First-principles data

r2SCAN+rVV10 with HSE06 band edges run on InSiTe3 [P-31m], missing Te atom (v(Te)), at the allowed chemical potentials that minimize its formation energy finished: ΔEf(q = +2) with the Fermi energy at the VBM = 0.93 eV, ΔEf(q = +1) with the Fermi energy at the VBM = 1.18 eV, ΔEf(q = 0) with the Fermi energy at the VBM = 1.45 eV, ΔEf(q = -2) with the Fermi energy at the VBM = 4.08 eV
r2SCAN+rVV10 with HSE06 band edges run on BaYAgTe3 (barium yttrium silver telluride) [Cmcm], Co substituting for Y (Co(Y)), at the allowed chemical potentials that minimize its formation energy (remark: further charges may be stable) finished: ΔEf(q = -1) with the Fermi energy at the VBM = 2.00 eV, ΔEf(q = -2) with the Fermi energy at the VBM = 3.00 eV
r²SCAN run on RuZn3 intermetallic [I4/mmm], (114) slab, RuZn3-terminated, with RuZn3 beneath finished: isotropic surface stress f (tensile positive) = 3.0 N/m
r2SCAN+rVV10 run on Mn2TiS6 [P-3m1], (0001) surface, ending in S over Mn, S and S finished: specific surface energy = 0.17 J/m²
r²SCAN run on BaZnSi [P63/mmc], (10-12) surface, ending in ZnSi over 2 Ba finished: shift of the outer Si atoms toward the vacuum, relative to the slab midplane = -0.28 Å, shift of the outer Zn atoms toward the vacuum, relative to the slab midplane = -0.34 Å
HSE06 run on rocksalt MgO, complex formed by B substituting for Mg and Na substituting for Mg (B(Mg)–Na(Mg)) finished: pairing energy (B(Mg)⁺¹ + Na(Mg)⁰ → (B(Mg)-Na(Mg))⁺¹, positive = bound) = 0.87 eV, pairing energy (B(Mg)⁺¹ + Na(Mg)⁻¹ → (B(Mg)-Na(Mg))⁰, positive = bound) = 0.83 eV, pairing energy (B(Mg)⁰ + Na(Mg)⁻¹ → (B(Mg)-Na(Mg))⁻¹, positive = bound) = 0.17 eV, pairing energy (B(Mg)⁻¹ + Na(Mg)⁻¹ → (B(Mg)-Na(Mg))⁻², positive = bound) = -0.04 eV
r²SCAN run on Sr2Hf3O8 (strontium hafnium oxide) [C2/m], (100) slab, Sr-terminated, with 4 O beneath finished: shift of the outer Sr atoms toward the vacuum, relative to the slab midplane = -0.34 Å
HSE06 run on double perovskite LiLa2IrO6, (011) slab, terminated by a half layer of Li, with O beneath, from the bulk band edges finished: ionisation energy = 4.71 eV
r²SCAN run on TbFe2Si2 [I4/mmm], (101) surface, ending in half a plane of Tb over Fe finished: isotropic surface stress f (tensile positive) = -0.1 N/m
r2SCAN+rVV10 run on Ba3Se4I2 [C2/c], (110) slab, I-terminated, with Se beneath finished: isotropic surface stress f (tensile positive) = 0.3 N/m
r²SCAN run on BaLaMgRuO6 [I-4], (100) surface, ending in 2 O over BaLaMgRuO2, from the bulk band edges finished: electron affinity χ = 4.44 eV
r²SCAN run on CaMoO4 [C2/m], (001) surface, ending in O over Mo, from the bulk band edges finished: ionisation energy = 8.21 eV